Computed values

InAl3P3As [Amm2], at a pressure of 0.5 GPa by PBEsol+D3 -> calculated E_gap 0.84 eV
SrTiSb [I4/mmm] by HSE06 -> arithmetic mean of the Voigt and Reuss shear moduli 28.58 GPa, E_VRH 70.02 GPa, elastic constant C11 92.04 GPa, elastic constant C12 40.42 GPa, elastic constant C13 30.98 GPa, elastic constant C33 38.79 GPa
YScIn2N4 [P2/m] by PET-OMAD-S (machine-learned potential) -> arithmetic mean of the Voigt and Reuss shear moduli 92.88 GPa, E_VRH 237.0 GPa, polycrystalline Poisson's ratio ν (Hill average) 0.276, v_L (polycrystal) 6.596 km/s, shear sound speed (polycrystalline) 3.670 km/s, Debye temperature derived from elastic moduli 522.5 K
PtCd3 [Pmmm] by LDA -> electronic DOS in a window of about ±0.2 eV centered on the Fermi energy 0.296 states/eV per atom, mean Fermi velocity ⟨v_F⟩ 10.29 10⁵ m/s